Computed values

Compound  Space group  System  Functional  Remark  Result
Ag2Li2MoO4  C2/m  -  r2SCAN  -  electronic density of states near the Fermi level (within about 0.2 eV) 0.116 states/eV per atom
monoclinic ZrPtSe₃Te  Cm  at 1.5 GPa  LDA  -  electronic density of states near the Fermi level (within about 0.2 eV) 0.260 states/eV per atom
triclinic Ag₃AuCd₂O₈  P1̄  -  optB88-vdW  doubtful: it includes the strain energy of another functional's geometry  ΔEf -0.67 eV/atom
tetragonal V₂NbIr₃  P4/mmm  -  HSEsol  -  bulk elastic modulus 318 GPa